| crystal | case | functional | remark | forward H/D kinetic isotope effect at 125 °C | forward H/D kinetic isotope effect at 400 °C | reverse H/D kinetic isotope effect at 125 °C | reverse H/D kinetic isotope effect at 400 °C |
|---|---|---|---|---|---|---|---|
| interfacial Ge dangling bond (Si₂Ge back-bonds) at SiO2 on unstrained Si0.75Ge0.25(001) | 0.9 Å into the Si0.75Ge0.25 from interface 1, total charge 0, reaction: Ge• + H2O → Ge-OH + H | r2SCAN + harmonic transition-state theory | one path at one site in one model; the released atom ends up bonded, not free; only H's modes are counted; no tunnelling; not checked against measurements | 6.7 | 3.1 | 2.1 | 1.7 |